Computed values

crystal	case	method	remark	minimum Ir–Ir bond length [Å]	upper end of the Ir–Ir bond-length range [Å]	Ir(surface)-O(adsorbate) bond distance [Å]
Ir(111), with a quarter layer of O in fcc hollows (2×2)	surface Ir atom (bonded to 9 Ir, and to O of the adsorbate; 1.2 Å below the adsorbate-free surface's top heavy atom) beside intact adsorbed MoOCl4, coverage 0.98 per nm²	r²SCAN+rVV10	at best metastable, as a reacted form is lower	2.70	2.77	2.13